Simulation summary

Within Boltzmann equation in r²SCAN, chalcopyrite copper gallium diselenide is found to have a wave-like tunneling fraction of the lattice thermal conductivity at room temperature from the Boltzmann transport equation with r2SCAN of 2.00 %, a ratio of κ_L in the most conductive direction to that in the least conductive at room temperature (Boltzmann transport, r²SCAN) of 1.09, a lowest directional κ_L at room temperature (r2SCAN, phonon BTE) of 8.08 W/m·K, a r2SCAN Boltzmann-equation mean phonon linewidth relative to frequency at room temperature of 1.70 % and an orientationally averaged κ_lat at room temperature from r2SCAN of 8.32 W/m·K. chalcopyrite-type zinc germanium phosphide was studied in Boltzmann equation in r²SCAN, where its wave-like tunneling fraction of the lattice thermal conductivity at room temperature from the Boltzmann transport equation with r2SCAN equals 0.51 %, its ratio of κ_L in the most conductive direction to that in the least conductive at room temperature (Boltzmann transport, r²SCAN) equals 1.00, its lowest directional κ_L at room temperature (r2SCAN, phonon BTE) equals 41.46 W/m·K, its r2SCAN Boltzmann-equation mean phonon linewidth relative to frequency at room temperature equals 0.72 % and its average κ_L at room temperature (BTE, r2SCAN) equals 41.46 W/m·K. As measured, ZnGeP2 (I-42d) has a thermal conductivity of 36 W/(m K) (chalcopyrite, single crystal). Within Boltzmann equation in r²SCAN+rVV10, Ga4AsP3 in Amm2, No. 38 is found to have a wave-like tunneling fraction of the lattice thermal conductivity at room temperature from the Boltzmann transport equation with r2SCAN of 0.24 %, a ratio of κ_L in the most conductive direction to that in the least conductive at room temperature (Boltzmann transport, r²SCAN) of 1.18, a lowest directional κ_L at room temperature (r2SCAN, phonon BTE) of 44.06 W/m·K, a r2SCAN Boltzmann-equation mean phonon linewidth relative to frequency at room temperature of 0.52 % and a r²SCAN+rVV10 κ_l,avg at room temperature of 47.43 W/m·K. Sc2TeS2 in Immm, No. 71 was studied in Boltzmann equation in r²SCAN, where its wave-like tunneling fraction of the lattice thermal conductivity at room temperature from the Boltzmann transport equation with r2SCAN equals 2.55 %, its ratio of κ_L in the most conductive direction to that in the least conductive at room temperature (Boltzmann transport, r²SCAN) equals 1.71, its lowest directional κ_L at room temperature (r2SCAN, phonon BTE) equals 4.41 W/m·K, its r2SCAN average phonon linewidth-to-frequency ratio at room temperature equals 2.9 % and its average κ_L at room temperature (BTE, r2SCAN) equals 6.15 W/m·K. Cd4BeTe5 in I-4, No. 82 was studied in Boltzmann equation in r²SCAN, where its wave-like tunneling fraction of the lattice thermal conductivity at room temperature from the Boltzmann transport equation with r2SCAN equals 2.24 %, its ratio of κ_L in the most conductive direction to that in the least conductive at room temperature (Boltzmann transport, r²SCAN) equals 1.14, its lowest directional κ_L at room temperature (r2SCAN, phonon BTE) equals 3.53 W/m·K, its r2SCAN Boltzmann-equation mean phonon linewidth relative to frequency at room temperature equals 1.34 % and its orientationally averaged κ_lat at room temperature from r2SCAN equals 3.9 W/m·K. Within Boltzmann equation in r²SCAN, PdTiF6 in R-3, No. 148 is found to have a wave-like tunneling fraction of the lattice thermal conductivity at room temperature from the Boltzmann transport equation with r2SCAN of 6.00 % and a r2SCAN Boltzmann-equation mean phonon linewidth relative to frequency at room temperature of 3.30 %. Within Boltzmann equation in r²SCAN+rVV10, Ag2In2TeS3 in C2, No. 5 is found to have a wave-like tunneling fraction of the lattice thermal conductivity at room temperature from the Boltzmann transport equation with r2SCAN of 17.84 %, a ratio of κ_L in the most conductive direction to that in the least conductive at room temperature (Boltzmann transport, r²SCAN) of 1.44, a lowest directional κ_L at room temperature (r2SCAN, phonon BTE) of 0.50 W/m·K, a r2SCAN Boltzmann-equation mean phonon linewidth relative to frequency at room temperature of 4.95 % and an average κ_L at room temperature (BTE, r2SCAN) of 0.59 W/m·K. Within Boltzmann equation in r²SCAN, SrP in P-62m, No. 189 is found to have a wave-like tunneling fraction of the lattice thermal conductivity at room temperature from the Boltzmann transport equation with r2SCAN of 3.38 %, a ratio of κ_L in the most conductive direction to that in the least conductive at room temperature (Boltzmann transport, r²SCAN) of 1.09, a lowest directional κ_L at room temperature (r2SCAN, phonon BTE) of 5.10 W/m·K, a r2SCAN Boltzmann-equation mean phonon linewidth relative to frequency at room temperature of 1.49 % and an average κ_L at room temperature (BTE, r2SCAN) of 5.25 W/m·K. Within Boltzmann equation in r²SCAN+rVV10, GdSbTe3 in R3m, No. 160 is found to have a wave-like tunneling fraction of the lattice thermal conductivity at room temperature from the Boltzmann transport equation with r2SCAN of 3.10 % and a r2SCAN Boltzmann-equation mean phonon linewidth relative to frequency at room temperature of 1.63 %. chalcopyrite copper aluminum disulfide was studied in Boltzmann equation in r²SCAN, where its wave-like tunneling fraction of the lattice thermal conductivity at room temperature from the Boltzmann transport equation with r2SCAN equals 1.81 %, its ratio of κ_L in the most conductive direction to that in the least conductive at room temperature (Boltzmann transport, r²SCAN) equals 1.03, its lowest directional κ_L at room temperature (r2SCAN, phonon BTE) equals 6.90 W/m·K, its r2SCAN average phonon linewidth-to-frequency ratio at room temperature equals 2.4 % and its average κ_L at room temperature (BTE, r2SCAN) equals 7.05 W/m·K. Within Boltzmann equation in r²SCAN+rVV10, CuPt-ordered Ga2AsP in R3m is found to have a wave-like tunneling fraction of the lattice thermal conductivity at room temperature from the Boltzmann transport equation with r2SCAN of 0.19 %, a ratio of κ_L in the most conductive direction to that in the least conductive at room temperature (Boltzmann transport, r²SCAN) of 1.09, a lowest directional κ_L at room temperature (r2SCAN, phonon BTE) of 40.50 W/m·K, a r2SCAN Boltzmann-equation mean phonon linewidth relative to frequency at room temperature of 0.57 % and an average κ_L at room temperature (BTE, r2SCAN) of 43.02 W/m·K. As measured, GaP0.5As0.5 (alloy, F-43m) has a thermal conductivity of 0.14 W/(cm K), or 14 W/(m K) (polycrystal, 273 K, Te-, Se- or Si-doped, n = 2-4e18 cm-3). Mg3TeSe2 in Cc, No. 9 was studied in Boltzmann equation in r²SCAN, where its wave-like tunneling fraction of the lattice thermal conductivity at room temperature from the Boltzmann transport equation with r2SCAN equals 1.03 %, its ratio of κ_L in the most conductive direction to that in the least conductive at room temperature (Boltzmann transport, r²SCAN) equals 1.19, its lattice thermal conductivity along the least conductive direction at room temperature (r2SCAN) equals 9.50 W/m·K, its r2SCAN Boltzmann-equation mean phonon linewidth relative to frequency at room temperature equals 0.70 % and its average κ_L at room temperature (BTE, r2SCAN) equals 10.53 W/m·K. SiTeS in P2_1/c, No. 14 was studied in Boltzmann equation in r²SCAN+rVV10, where its wave-like tunneling fraction of the lattice thermal conductivity at room temperature from the Boltzmann transport equation with r2SCAN equals 2.99 %, its lowest directional κ_L at room temperature (r2SCAN, phonon BTE) equals 0.78 W/m·K and its r2SCAN Boltzmann-equation mean phonon linewidth relative to frequency at room temperature equals 1.29 %. Within Boltzmann equation in r²SCAN+rVV10, AgIn3As2S2 in P-4m2 is found to have a wave-like tunneling fraction of the lattice thermal conductivity at room temperature from the Boltzmann transport equation with r2SCAN of 5.00 %, a ratio of κ_L in the most conductive direction to that in the least conductive at room temperature (Boltzmann transport, r²SCAN) of 3.87, a lowest directional κ_L at room temperature (r2SCAN, phonon BTE) of 0.59 W/m·K, a r2SCAN Boltzmann-equation mean phonon linewidth relative to frequency at room temperature of 2.60 % and a r²SCAN+rVV10 κ_l,avg at room temperature of 1.71 W/m·K. Within Boltzmann equation in r²SCAN, Ag2ZnSiSe4 in I-4 is found to have a wave-like tunneling fraction of the lattice thermal conductivity at room temperature from the Boltzmann transport equation with r2SCAN of 23.92 %, a ratio of κ_L in the most conductive direction to that in the least conductive at room temperature (Boltzmann transport, r²SCAN) of 1.34, a lowest directional κ_L at room temperature (r2SCAN, phonon BTE) of 0.45 W/m·K, a r2SCAN Boltzmann-equation mean phonon linewidth relative to frequency at room temperature of 5.31 %, an average κ_L at room temperature (BTE, r2SCAN) of 0.55 W/m·K and an isotropically averaged lattice contribution to the thermal conductivity for a crystallite size of 20 nm at room temperature (DFT, r2SCAN) of 0.426 W/m·K. Y2SiSe in I4_1/amd, No. 141 was studied in Boltzmann equation in r²SCAN, where its wave-like tunneling fraction of the lattice thermal conductivity at room temperature from the Boltzmann transport equation with r2SCAN equals 1.33 % and its r2SCAN Boltzmann-equation mean phonon linewidth relative to frequency at room temperature equals 0.47 %. Within Boltzmann equation in r²SCAN, Li2ZnSiS4 in Pc, No. 7 is found to have a wave-like tunneling fraction of the lattice thermal conductivity at room temperature from the Boltzmann transport equation with r2SCAN of 1.91 %, a ratio of κ_L in the most conductive direction to that in the least conductive at room temperature (Boltzmann transport, r²SCAN) of 1.20, a lowest directional κ_L at room temperature (r2SCAN, phonon BTE) of 6.73 W/m·K, a r2SCAN Boltzmann-equation mean phonon linewidth relative to frequency at room temperature of 1.39 % and an orientationally averaged κ_lat at room temperature from r2SCAN of 7.37 W/m·K. Ba4PdO6 in R-3c, No. 167 was studied in Boltzmann equation in r²SCAN, where its wave-like tunneling fraction of the lattice thermal conductivity at room temperature from the Boltzmann transport equation with r2SCAN equals 10.75 %, its ratio of κ_L in the most conductive direction to that in the least conductive at room temperature (Boltzmann transport, r²SCAN) equals 1.23, its lowest directional κ_L at room temperature (r2SCAN, phonon BTE) equals 2.66 W/m·K, its r2SCAN Boltzmann-equation mean phonon linewidth relative to frequency at room temperature equals 2.32 % and its orientationally averaged κ_lat at room temperature from r2SCAN equals 2.87 W/m·K. Within Boltzmann equation in r²SCAN, FeSi-type RuSi in P213 is found to have a wave-like tunneling fraction of the lattice thermal conductivity at room temperature from the Boltzmann transport equation with r2SCAN of 1.04 %, a ratio of κ_L in the most conductive direction to that in the least conductive at room temperature (Boltzmann transport, r²SCAN) of 1.00, a lowest directional κ_L at room temperature (r2SCAN, phonon BTE) of 15.96 W/m·K, a r2SCAN Boltzmann-equation mean phonon linewidth relative to frequency at room temperature of 0.66 %, an average κ_L at room temperature (BTE, r2SCAN) of 15.96 W/m·K and an isotropically averaged lattice contribution to the thermal conductivity for a crystallite size of 20 nm at room temperature (DFT, r2SCAN) of 5.14 W/m·K. RbLaCdTe3 in Cmcm, No. 63 was studied in Boltzmann equation in r²SCAN+rVV10, where its wave-like tunneling fraction of the lattice thermal conductivity at room temperature from the Boltzmann transport equation with r2SCAN equals 10.13 %, its ratio of κ_L in the most conductive direction to that in the least conductive at room temperature (Boltzmann transport, r²SCAN) equals 4.18, its lowest directional κ_L at room temperature (r2SCAN, phonon BTE) equals 0.33 W/m·K, its r2SCAN Boltzmann-equation mean phonon linewidth relative to frequency at room temperature equals 2.84 % and its r²SCAN+rVV10 κ_l,avg at room temperature equals 0.821 W/m·K. Within Boltzmann equation in r²SCAN+rVV10, B3 calcium selenide is found to have a wave-like tunneling fraction of the lattice thermal conductivity at room temperature from the Boltzmann transport equation with r2SCAN of 1.29 %, a ratio of κ_L in the most conductive direction to that in the least conductive at room temperature (Boltzmann transport, r²SCAN) of 1.00, a κ_lat along the lowest-conductivity axis (T = 300 K, r2SCAN+rVV10) of 6.80 W/m·K, a r2SCAN Boltzmann-equation mean phonon linewidth relative to frequency at room temperature of 1.72 % and an average κ_L at room temperature (BTE, r2SCAN) of 6.77 W/m·K. Within Boltzmann equation in r²SCAN, beta-aluminum fluoride is found to have a wave-like tunneling fraction of the lattice thermal conductivity at room temperature from the Boltzmann transport equation with r2SCAN of 8.23 %, a ratio of κ_L in the most conductive direction to that in the least conductive at room temperature (Boltzmann transport, r²SCAN) of 1.57, a lowest directional κ_L at room temperature (r2SCAN, phonon BTE) of 8.87 W/m·K, a r2SCAN Boltzmann-equation mean phonon linewidth relative to frequency at room temperature of 1.18 %, an average κ_L at room temperature (BTE, r2SCAN) of 11.05 W/m·K and an isotropically averaged lattice contribution to the thermal conductivity for a crystallite size of 20 nm at room temperature (DFT, r2SCAN) of 6.64 W/m·K. Measurements on AlF3 (phase not stated) find a thermal conductivity of 0.31 W/(m K) (cross-plane, 0.194-0.544 um film on sapphire). Within Boltzmann equation in r²SCAN+rVV10, MoSeS (molybdenum sulfide selenide) in P-3m1, No. 164 is found to have a wave-like tunneling fraction of the lattice thermal conductivity at room temperature from the Boltzmann transport equation with r2SCAN of 0.07 %, a ratio of κ_L in the most conductive direction to that in the least conductive at room temperature (Boltzmann transport, r²SCAN) of 38.64, a lowest directional κ_L at room temperature (r2SCAN, phonon BTE) of 1.69 W/m·K, a r2SCAN Boltzmann-equation mean phonon linewidth relative to frequency at room temperature of 0.26 % and a r²SCAN+rVV10 κ_l,avg at room temperature of 44.14 W/m·K. Within Boltzmann equation in r²SCAN, Ag2Al2TeS3 in C2, No. 5 is found to have a wave-like tunneling fraction of the lattice thermal conductivity at room temperature from the Boltzmann transport equation with r2SCAN of 17.70 %, a ratio of κ_L in the most conductive direction to that in the least conductive at room temperature (Boltzmann transport, r²SCAN) of 1.19, a lowest directional κ_L at room temperature (r2SCAN, phonon BTE) of 0.72 W/m·K, a r2SCAN average phonon linewidth-to-frequency ratio at room temperature of 4.7 % and an orientationally averaged κ_lat at room temperature from r2SCAN of 0.775 W/m·K. Within Boltzmann equation in r²SCAN, rhombohedral lanthanum gallate is found to have a wave-like tunneling fraction of the lattice thermal conductivity at room temperature from the Boltzmann transport equation with r2SCAN of 15.89 %, a ratio of κ_L in the most conductive direction to that in the least conductive at room temperature (Boltzmann transport, r²SCAN) of 1.29, a lattice thermal conductivity along the least conductive direction at room temperature (r2SCAN) of 3.06 W/m·K, a r2SCAN Boltzmann-equation mean phonon linewidth relative to frequency at room temperature of 3.82 % and an average κ_L at room temperature (BTE, r2SCAN) of 3.36 W/m·K. Within Boltzmann equation in r²SCAN+rVV10, chalcopyrite CdSiSb2 is found to have a wave-like tunneling fraction of the lattice thermal conductivity at room temperature from the Boltzmann transport equation with r2SCAN of 1.72 %, a ratio of κ_L in the most conductive direction to that in the least conductive at room temperature (Boltzmann transport, r²SCAN) of 1.09, a lowest directional κ_L at room temperature (r2SCAN, phonon BTE) of 5.45 W/m·K, a r2SCAN Boltzmann-equation mean phonon linewidth relative to frequency at room temperature of 1.01 %, an average κ_L at room temperature (BTE, r2SCAN) of 5.79 W/m·K and an average κ_lat (r2SCAN+vdW, 300 K, grain size 20 nm) of 1.51 W/m·K. Within Boltzmann equation in r²SCAN, stillwellite-type lanthanum borogermanate in P3_1, No. 144 is found to have a wave-like tunneling fraction of the lattice thermal conductivity at room temperature from the Boltzmann transport equation with r2SCAN of 13.72 %, a ratio of κ_L in the most conductive direction to that in the least conductive at room temperature (Boltzmann transport, r²SCAN) of 1.82, a lattice thermal conductivity along the least conductive direction at room temperature (r2SCAN) of 2.66 W/m·K, a r2SCAN Boltzmann-equation mean phonon linewidth relative to frequency at room temperature of 2.04 % and an average κ_L at room temperature (BTE, r2SCAN) of 3.38 W/m·K. ζ-niobium pentoxide was studied in Boltzmann equation in r²SCAN, where its wave-like tunneling fraction of the lattice thermal conductivity at room temperature from the Boltzmann transport equation with r2SCAN equals 7.00 %, its ratio of κ_L in the most conductive direction to that in the least conductive at room temperature (Boltzmann transport, r²SCAN) equals 1.47, its lowest directional κ_L at room temperature (r2SCAN, phonon BTE) equals 5.61 W/m·K, its r2SCAN Boltzmann-equation mean phonon linewidth relative to frequency at room temperature equals 2.10 % and its orientationally averaged κ_lat at room temperature from r2SCAN equals 7.06 W/m·K. Experiment gives Nb2O5 (amorphous) a thermal conductivity of 1 W/(m K) (film, 298 K, before heating, picosecond thermoreflectance). BaIn2F8 in C2/m, No. 12 was studied in Boltzmann equation in r²SCAN, where its wave-like tunneling fraction of the lattice thermal conductivity at room temperature from the Boltzmann transport equation with r2SCAN equals 17.00 %, its ratio of κ_L in the most conductive direction to that in the least conductive at room temperature (Boltzmann transport, r²SCAN) equals 1.51, its lowest directional κ_L at room temperature (r2SCAN, phonon BTE) equals 2.36 W/m·K, its r2SCAN Boltzmann-equation mean phonon linewidth relative to frequency at room temperature equals 4.47 % and its orientationally averaged κ_lat at room temperature from r2SCAN equals 2.94 W/m·K. Within Boltzmann equation in r²SCAN, iridarsenite (iridium diarsenide) in P2_1/c, No. 14 is found to have a wave-like tunneling fraction of the lattice thermal conductivity at room temperature from the Boltzmann transport equation with r2SCAN of 0.21 %, a ratio of κ_L in the most conductive direction to that in the least conductive at room temperature (Boltzmann transport, r²SCAN) of 1.14, a lowest directional κ_L at room temperature (r2SCAN, phonon BTE) of 27.47 W/m·K, a r2SCAN Boltzmann-equation mean phonon linewidth relative to frequency at room temperature of 0.21 % and an orientationally averaged κ_lat at room temperature from r2SCAN of 29.83 W/m·K. Within Boltzmann equation in r²SCAN+rVV10, Zr3RhO in Cmcm, No. 63 is found to have a wave-like tunneling fraction of the lattice thermal conductivity at room temperature from the Boltzmann transport equation with r2SCAN of 4.08 % and a r2SCAN Boltzmann-equation mean phonon linewidth relative to frequency at room temperature of 2.03 %. Cu2CdGeTeS3 in Cm, No. 8 was studied in Boltzmann equation in r²SCAN+rVV10, where its wave-like tunneling fraction of the lattice thermal conductivity at room temperature from the Boltzmann transport equation with r2SCAN equals 2.47 %, its ratio of κ_L in the most conductive direction to that in the least conductive at room temperature (Boltzmann transport, r²SCAN) equals 1.24, its lowest directional κ_L at room temperature (r2SCAN, phonon BTE) equals 3.17 W/m·K, its r2SCAN Boltzmann-equation mean phonon linewidth relative to frequency at room temperature equals 2.41 % and its average κ_L at room temperature (BTE, r2SCAN) equals 3.59 W/m·K.